Simulation summary

Calculations on O substituting for N (site 2 of 4) in ZrTi2N3 (P-3m1) (1 in 24) with HSE06 yield an electronic density of states near the Fermi level (within about 0.4 eV) of 0.296 states/eV per atom.
With rev-vdW-DF2, we obtain for Pd$_8$InGa$_2$ (Immm) an electronic density of states near the Fermi level (within about 0.4 eV) of 0.446 states/eV per atom.
Calculations on Ga$_7$PAs$_2$Sb$_4$ (Imm2) with r2SCAN yield a lattice parameter a of 4.181 Å, a b-axis lattice constant of 4.182 Å and a c-axis length of 41.18 Å.
With HSE06, we obtain for PdZrSb$_2$(100) (P4/nmm) (8.5 Å thick layer) (remark: doubtful: it includes the strain energy of another functional's geometry) a surface formation energy of 1.08 J/m².
With PBEsol, we obtain for Cu$_3$VSeS$_3$ (R3m) a m$_e$* of 1.60 m0.
With r2SCAN, we obtain for Y$_6$AsBi$_4$Sb (C2) a density of 7.199 g cm⁻³, a nearest-neighbor distance averaged over all atoms of 3.042 Å, a lattice parameter a of 7.632 Å, a b-axis lattice constant of 13.19 Å, a c-axis length of 7.611 Å and a conventional unit cell angle β of 109.4 deg.
Calculations on V$_2$AgO$_6$(100) (P$\bar{1}$) (10.4 Å thick layer) with PBEsol yield a vacuum work function of 6.61 eV.
With HSE06, we obtain for ScNiGa$_2$(010) (Cmcm) (4.7 Å thick layer) (remark: doubtful: it includes the strain energy of another functional's geometry) a surface formation energy of 1.52 J/m².